Computed values

1. CaPbN2 (No. 122): DD-RSH-CAM calculated min. direct gap 1.479 eV
2. Mg2LaHgP3 (No. 194): HSE06 calculated min. direct gap 0.582 eV